With DFT (PBE), we obtain for Pb4AuRh (I422) (biaxially strained by +2% in the (001) plane, cell otherwise fixed) a calculated band gap of 0.00 eV.

Calculations on GeSiN2O (Cm) (biaxially strained by -3.6% in the (001) plane, cell otherwise fixed) with DFT (PBEsol) yield a calculated band gap of 4.16 eV.